Calculated properties

Formula	System	Functional	Remark	Net s spin on the atom (in its PAW sphere) [electrons]	Net p spin on the atom (in its PAW sphere) [electrons]	Net d spin on the atom (in its PAW sphere) [electrons]
amorphous InGaZnO4 cooled from the melt at 3 K/ps	In atom (neighbours O at 2.05, 2.08, 2.08, 2.27 and 2.48 Å; nearest metal In at 3.17 Å; 4.04 Å from the defect) at an O vacancy (charge +1; the missing O was bonded to 2 In and 1 Zn; nearest metals In at 2.0 Å, In at 2.1 Å, Zn at 2.1 Å, Ga at 2.9 Å and Zn at 3.4 Å)	r²SCAN	a learned potential made the glass; this form is never the stable one in HSE06	0.005	0.003	0.001